compound & case & functional & remark & quadrupole coupling C_Q of ¹⁷O [MHz] \\
\hline
amorphous InGaZnO4 (cooled at 270 K/ps) & O atom (bonded to 1 In and 3 Zn; to 1 In, 1 Ga and 2 Zn without the defect; 2.29 Å from the defect) at an O vacancy (charge 0; the missing O was bonded to 1 In, 1 Ga and 2 Zn; nearest metals Zn at 1.7 Å, Zn at 1.7 Å, Ga at 1.7 Å, In at 2.4 Å and In at 3.4 Å) & LAK on r2SCAN geometries & such values missed their lab check; a learned potential made the glass; includes a lasting rearrangement of the glass & 3.36 \\